Computed values

## α-Al2O3 (R-3c), Be on Al's site, charge +2, spin 3/2, about C3 symmetry, nucleus: O with 1 Be at 1.58 Å and 3 Al at 1.88 to 2.05 Å, 2.76 Å from the atom with the most spin, mean of 3 alike
HSE06 results
¹⁷O A_iso: -1.48 MHz
anisotropic part b of the ¹⁷O hyperfine interaction (A∥ = a_iso + 2b): -1.92 MHz
¹⁷O CQ: 1.67 MHz
nuclear quadrupole coupling asymmetry η: 0.54
spin density integrated over the atom's Voronoi cell: 0.035 electrons
s contribution to the site's PAW-sphere spin magnetisation: 0.001 electrons